Computed values

r2SCAN molecular dynamics predicts that the recoil ejection of Cl from the surface of Cl-modified Si(100) (10.2 Cl atoms/nm² added to the clean p(2×2) buckled-dimer surface) (outermost Cl coordinated to 1 Si of the surface, one run after a 3.683 eV kick straight out along the normal, lateral cell area 1.18 nm², 0 K) has a gain in potential energy (at 13.4 fs) of 0.58 eV, a gain in potential energy (at 25.2 fs) of 1.16 eV, a gain in potential energy (at 46.36 fs) of 1.66 eV, a gain in potential energy (at 81.38 fs) of 2.46 eV, a gain in potential energy (at 152.93 fs) of 2.83 eV and a gain in potential energy (at 220.49 fs) of 2.66 eV.
r2SCAN molecular dynamics predicts that the recoil ejection of HfS4 from the surface of (001) face of monoclinic HfO₂, reconstructed while bare and then modified by O-to-S exchange at 8.5 per nm² (outward-normal kick to the whole HfS₄ group incl. shared ligands, 2 Hf-O and 7 S-Hf bonds to the surface, Hf 1.38 Å below the highest atom, 1.06 nm² cell, 0 K, one trajectory, 17.59 eV recoil) has a gain in potential energy (at 173.79 fs) of 11.66 eV, a gain in potential energy (at 194.79 fs) of 13.47 eV, a gain in potential energy (at 242.64 fs) of 11.60 eV and a gain in potential energy (at 296.81 fs) of 12.11 eV.